DFT results

CoCu₂B₂O₆ in P2₁/c, #14; r2SCAN+U shifted to the HSE06 gap; direct absorption edge (α = 1 μm⁻¹) 3.17 eV; calculated offset of the absorption onset above the band gap 0.06 eV; direct absorption edge (α = 10 μm⁻¹) 3.31 eV; linear absorption coefficient (direct transitions, 589 nm) 0.00 per μm; η_max of an ideal 0.5 μm thick solar cell (direct transitions only) 3.0 %
PtRbCsH₂ in R3m, #160; r2SCAN+rVV10 shifted to the HSE06 gap; direct absorption edge (α = 1 μm⁻¹) 3.37 eV; calculated offset of the absorption onset above the band gap 0.14 eV; direct absorption edge (α = 10 μm⁻¹) 3.53 eV; linear absorption coefficient (direct transitions, 589 nm) 0.00 per μm; η_max of an ideal 0.5 μm thick solar cell (direct transitions only) 1.8 %
BiAlV2O8 in P-3m1; r2SCAN shifted to the HSE06 gap + spin-orbit coupling; direct absorption edge (α = 1 μm⁻¹) 3.56 eV; calculated offset of the absorption onset above the band gap 0.20 eV; direct absorption edge (α = 10 μm⁻¹) 3.90 eV; linear absorption coefficient (direct transitions, 589 nm) 0.00 per μm; η_max of an ideal 0.5 μm thick solar cell (direct transitions only) 1.0 %
NpBa₂NaO₆ in C2/m, #12; r2SCAN shifted to the HSE06 gap + spin-orbit coupling; direct absorption edge (α = 1 μm⁻¹) 2.84 eV; calculated offset of the absorption onset above the band gap 0.04 eV; direct absorption edge (α = 10 μm⁻¹) 4.79 eV; linear absorption coefficient (direct transitions, 589 nm) 0.00 per μm; η_max of an ideal 0.5 μm thick solar cell (direct transitions only) 4.9 %
CuMg5O6 in C2/m; r2SCAN shifted to the HSE06 gap; direct absorption edge (α = 1 μm⁻¹) 3.67 eV; calculated offset of the absorption onset above the band gap 0.04 eV; direct absorption edge (α = 10 μm⁻¹) 4.49 eV; linear absorption coefficient (direct transitions, 589 nm) 0.00 per μm; η_max of an ideal 0.5 μm thick solar cell (direct transitions only) 0.4 %
AuLiF₅ in P1̄, #2; r2SCAN shifted to the HSE06 gap; direct absorption edge (α = 1 μm⁻¹) 3.23 eV; calculated offset of the absorption onset above the band gap 0.14 eV; direct absorption edge (α = 10 μm⁻¹) 4.04 eV; linear absorption coefficient (direct transitions, 589 nm) 0.00 per μm; η_max of an ideal 0.5 μm thick solar cell (direct transitions only) 1.8 %
Na2Cd(SeO4)2·2H2O in P21/c; r2SCAN shifted to the HSE06 gap; direct absorption edge (α = 1 μm⁻¹) 6.00 eV; calculated offset of the absorption onset above the band gap 0.86 eV; direct absorption edge (α = 10 μm⁻¹) 6.51 eV; linear absorption coefficient (direct transitions, 589 nm) 0.00 per μm; η_max of an ideal 0.5 μm thick solar cell (direct transitions only) 0.0 %
C20H13NO2 in P21; r2SCAN+rVV10 shifted to the HSE06 gap; direct absorption edge (α = 1 μm⁻¹) 2.88 eV; calculated offset of the absorption onset above the band gap 0.12 eV; direct absorption edge (α = 10 μm⁻¹) 2.88 eV; linear absorption coefficient (direct transitions, 589 nm) 0.00 per μm; η_max of an ideal 0.5 μm thick solar cell (direct transitions only) 5.8 %